Simulation summary

Q: What does r2SCAN+rVV10 give for an SnS-type monolayer of SnS (at +2% strain along the armchair axis with the other axis held, uniform polarization reversal at fixed lattice, at the transition state) (remark: not checked against measurements)?
A: The minimum bond length d(Sn–S) for Sn in 5-fold coordination is 2.54 angstrom and the longest Sn-S distance for 5-coordinate Sn is 3.29 angstrom.